Calculations on Ni27Os2O30(001) surface in P-1, #2 (on: cation) with r²SCAN+U yield a CO adsorption energy at a metal or metalloid cation site of -3.59 eV.
Calculations on KLi8CuCo5Si5O20(010) surface in Pc, #7 (on: cation) with r²SCAN+U yield a CO adsorption energy at a metal or metalloid cation site of -1.52 eV, a H2O adsorption energy at a metal or metalloid cation site of -0.71 eV and an E_ads(CO) − E_ads(H2O) on a metal or metalloid ion of -0.81 eV.
Calculations on CaNiP2O7(100) surface in P21/c, #14 (on: cation) with r²SCAN+U yield a CO adsorption energy at a metal or metalloid cation site of -0.58 eV, a H2O adsorption energy at a metal or metalloid cation site of -0.98 eV and an E_ads(CO) − E_ads(H2O) on a metal or metalloid ion of 0.40 eV.
With r²SCAN+U, we obtain for the (10-1) surface plane of Cu3VO4 (copper(I) orthovanadate) in C2/c, #15 (on: cation) a CO adsorption energy at a metal or metalloid cation site of -1.51 eV, a H2O adsorption energy at a metal or metalloid cation site of -1.00 eV and an E_ads(CO) − E_ads(H2O) on a metal or metalloid ion of -0.51 eV.
With r²SCAN+U, we obtain for the (110) surface of Tl3Cu2AlMo4O16 in I-42d (on: cation) a CO adsorption energy at a metal or metalloid cation site of -1.00 eV, a H2O adsorption energy at a metal or metalloid cation site of -0.49 eV and an E_ads(CO) − E_ads(H2O) on a metal or metalloid ion of -0.51 eV.